compound; symmetry; case; theory; remark; result
pristine copper (111) substrate; -; "Si atom (in SiH2; bonded to 2 H, and to 3 Cu of the surface) of the adsorbed product of the step SiH2Cl* → SiH2* + Cl* (earlier: SiH2Cl2 dissociates at its bond to Cl), adsorption density 1.14 nm⁻²"; PBEsol ΔSCF on r2SCAN+rVV10 geometries; "its lab check passed, but had no case like this; the product may have lower forms"; Si 2p3/2 core-level binding energy relative to EF (calibrated against one experimental peak) 99.26 eV
AlN(0001), with three F for every four top Al atoms; -; "C atom (bonded to 3 H and Ga, and to Al of the surface; C-Ga 2.10 Å, C-surface Al 2.08 Å) of intact adsorbed GaMe3, coverage 1.00 per nm²"; r2SCAN ΔSCF on r2SCAN+rVV10 geometries; "not checked against measurements; the slab has an unscreened polarization field; at best metastable, as a reacted form is lower; a bond of the surface opens"; "C 1s core-electron binding energy shift (ΔCEBE) from C attached to 3 H and one Ga in gaseous Me3Ga 0.20 eV; initial-state term of the C 1s core-level shift versus C with 3 H and Ga neighbours in GaMe3 vapour 1.57 eV; ΔEFS for C 1s relative to C bonded to 3 H and Ga in gaseous GaMe3 -1.37 eV"
α-TeO2; P41212; Li on Te's site; r2SCAN; -; "shortest Li–O bond length, q = -1 1.89 Å; off-center displacement of Li (charge state -1) 0.33 Å; shortest Li–O bond length, q = -3 1.91 Å; off-center displacement of Li (charge state -3) 0.33 Å"
reaction Rh(acac)(cod)* → Rh(cyclo[CH2CH2CHCHCH2CHCHCH])(acac)* + H* on Rh(211) precovered with 7.9 O per nm²; -; 1.78 nm² cell, acac: acetylacetonate, cod: 1,5-cyclooctadiene; harmonic transition-state theory on r2SCAN+rVV10//rev-vdW-DF2; "the same calculation in rev-vdW-DF2 missed its lab check on clean surfaces' barriers; the surface itself rearranges; the barrier may be too high, as the path starts above the reactants' lowest state; the slab's lower magnetic state isn't used; may be too fast, as any rise to the separated fragments isn't counted"; "log10 of the forward rate constant in s⁻¹ at 200 °C 1.5; log10 of the forward rate constant in s⁻¹ at 300 °C 3.5; log10 of the forward rate constant in s⁻¹ at 400 °C 4.9"